DFT results

compound & case & method & remark & result \\
\hline
amorphous HfO2 with 6.7 OH/nm² & reaction O-H* + Hf(MeCp)2Me(OMe) → O-Hf(MeCp)2Me* + MeOH (Hf(MeCp)2Me(OMe) = methoxo(methyl)bis(methylcyclopentadienyl)hafnium) at a full inhibitor layer of bis(dimethylamino)dimethylsilane (bound by SiMe2(NMe2)2 + H* → SiC4H12N* + C2H7N; 1.7 per nm²), slab cell with a surface area of 1.19 nm² & r2SCAN+rVV10 & not checked against measurements; a surface atom is drawn up, over an unknown barrier; from a constrained structure, not a true saddle; one patch of a glass that a learned potential made & transition-state energy relative to the separated reactants 1.18 eV; activation energy from the adsorbed state 1.89 eV; shift of the transition-state energy by the inhibitor, inhibited less uninhibited surface, each at its best site 1.89 eV \\
bare Ru(0001) & reaction [C5H14NSi]* + SiH(NMe2)3 → NMe2* + [C5H14NSi]SiH(NMe2)2* (SiH(NMe2)3 = tris(dimethylamino)silane) at a full inhibitor layer of (dimethylamino)trimethylsilane (bound by SiMe3(NMe2) → SiC5H14N* + ½ H2; 1.9 per nm²), 1.57 nm² cell & r2SCAN+rVV10 & not checked against measurements; from a constrained structure, not a true saddle & transition-state energy relative to the separated reactants 3.73 eV; activation energy from the adsorbed state 4.31 eV \\
bare W(110) & reaction HfCp2Cl2 → C10H9Cl2Hf* + H* (by C-H scission; HfCp2Cl2 = dichlorobis(cyclopentadienyl)hafnium) at a full inhibitor layer of (dimethylamino)trimethylsilane (bound by SiMe3(NMe2) → SiC5H14N* + ½ H2; 2.0 per nm²), 1.48 nm² cell & optB88-vdW//r2SCAN+rVV10 & not checked against measurements; the inhibitors move aside, over an unknown barrier; the top may be a constrained point on the way into the layer & transition-state energy relative to the separated reactants -0.19 eV; shift of the transition-state energy by the inhibitor, inhibited less uninhibited surface, each at its best site 1.35 eV \\
amorphous SiO2 with 4.1 OH/nm² & reaction [C4H10O3P]* + Mo(cht)(CO)3 → [C4H10O3P]Mo(cht)(CO)2* + CO (Mo(cht)(CO)3 = tricarbonyl(cycloheptatriene)molybdenum) at a full inhibitor layer of butylphosphonic acid (bound by BuPO3H2 + OH* → PC4H10O3* + H2O; 3.4 per nm²), less one molecule per cell,, slab cell with a surface area of 1.45 nm² & r2SCAN+rVV10 & not checked against measurements; an unconfirmed saddle; one patch of a glass that a learned potential made; the slab has a lower form & transition-state energy relative to the separated reactants 0.65 eV; activation energy from the adsorbed state 1.29 eV \\
bare Cu(111) & reaction Ru(EtCp)2 → C14H17Ru* + H* (by C-H scission; Ru(EtCp)2 = bis(ethylcyclopentadienyl)ruthenium) at a full inhibitor layer of 3-hexyne (bound by hexyne → C6H9* + ½ H2; 2.7 per nm²), less one molecule per cell,, 1.48 nm² cell & rev-vdW-DF2//r2SCAN+rVV10 & not checked against measurements; the inhibitors move aside, over an unknown barrier & transition-state energy relative to the separated reactants 0.92 eV; activation energy from the adsorbed state 1.81 eV; shift of the transition-state energy by the inhibitor, inhibited less uninhibited surface, each at its best site 0.57 eV; energy of the adsorbed products relative to the separated reactants 0.04 eV \\
bare (110) face of molybdenum & reaction MoCp2H2 → C10H11Mo* + H* (by C-H scission; MoCp2H2 = bis(cyclopentadienyl)dihydridomolybdenum) at a full inhibitor layer of acetic acid (bound by AcOH → C2H3O* + O* + ½ H2; 3.9 per nm²), less one molecule per cell,, slab cell with a surface area of 1.54 nm² & optB88-vdW//r2SCAN+rVV10 & not checked against measurements; the inhibitors move aside, over an unknown barrier & transition-state energy relative to the separated reactants 0.50 eV; activation energy from the adsorbed state 1.74 eV; shift of the transition-state energy by the inhibitor, inhibited less uninhibited surface, each at its best site 3.05 eV \\
amorphous Si3N4 surface with 4.3 NH2 nm⁻² and 4.3 NH nm⁻² & reaction Mo(CO)6 → Mo(CO)5* + CO at a full inhibitor layer of 1,2,4-triazole (bound by triazole + NH2* → C2H2N3* + NH3; 3.4 per nm²), slab cell with a surface area of 1.16 nm² & HSE06-D3(BJ)//r2SCAN+rVV10 & not checked against measurements; its edge-sharing tetrahedra may be unusually reactive; one patch of a glass that a learned potential made; the slab has a lower form & transition-state energy relative to the separated reactants 1.08 eV; activation energy from the adsorbed state 1.76 eV; shift of the transition-state energy by the inhibitor, inhibited less uninhibited surface, each at its best site 0.60 eV; energy of the adsorbed products relative to the separated reactants 0.80 eV; overall energy change of reaction from isolated reactants to isolated products 0.96 eV \\
amorphous Al2O3 with 7.2 OH/nm² & reaction [C5H7O2]* + MoO2Cl2 → Cl* + [C5H7O2]MoO2Cl* at a full inhibitor layer of acetylacetone (enol) (bound by Hacac + OH* → C5H7O2* + H2O; 3.6 per nm²), less one molecule per cell,, slab cell with a surface area of 1.11 nm² & rev-vdW-DF2//r2SCAN+rVV10 & not checked against measurements; a surface atom is drawn up, over an unknown barrier; from a constrained structure, not a true saddle; one patch of a glass that a learned potential made; the slab has a lower form; the top may be a constrained point on the way into the layer & transition-state energy relative to the separated reactants 0.32 eV; activation energy from the adsorbed state 0.62 eV \\
bare TiN(100) & reaction [C4H10O3Si]H* + MoO2Cl2 → [C4H10O3Si]MoOCl2(OH)* at a full inhibitor layer of butyltrihydroxysilane (bound by Si(nBu)(OH)3 → SiC4H11O3* + ½ H2; 5.6 per nm²), 1.78 nm² cell & rev-vdW-DF2//r2SCAN+rVV10 & not checked against measurements; a higher saddle may lie on the way & transition-state energy relative to the separated reactants 2.35 eV; activation energy from the adsorbed state 2.67 eV \\
hydroxylated monoclinic ZrO2(-111), with 4.5 bridging OH per nm² & reaction BuPO3H2 → O2P(OH)Bu* + H* (by O-H scission; BuPO3H2 = butylphosphonic acid), 1.33 nm² cell & ωB97M-V//r2SCAN+rVV10 & r2SCAN+rVV10 missed its lab check on barriers; a lower path may exist & transition-state energy relative to the separated reactants -2.43 eV \\
a-SiN:H with 20 at.% H (Si44N62H26 model) & reaction Si-N + CH3OH → Si-OCH3 + H-N of one molecule with one Si-N bond, single typical site: bond length 1.76 Å, Si under attack with 4 N neighbors, departing N with 3 Si neighbors and angles to the bond of 120° and 122° & rev-vdW-DF2 on r2SCAN+rVV10 geometries & barely checked against measurements; the glass is a bond-switching model; probably about 0.2 eV too low, to judge by coupled cluster on molecules; the highest of 2 saddles; the attacked bond doesn't fully break; includes a lasting rearrangement of the glass; a higher saddle may lie on the way & E_TS (vs. free gas + empty glass) 3.38 eV \\
amorphous TiO2 with 4.1 OH/nm² & reaction O-H* + MoO2Cl2 → O-MoO2Cl* + HCl at a full inhibitor layer of 3-hexyne (bound by hexyne + H* → C6H11*; 2.7 per nm²), less one molecule per cell,, slab cell with a surface area of 1.46 nm² & HSE06-D3(BJ)//r2SCAN+rVV10 & not checked against measurements; an unconfirmed saddle; one patch of a glass that a learned potential made & transition-state energy relative to the separated reactants -1.06 eV; activation energy from the adsorbed state -0.03 eV; shift of the transition-state energy by the inhibitor, inhibited less uninhibited surface, each at its best site 0.00 eV \\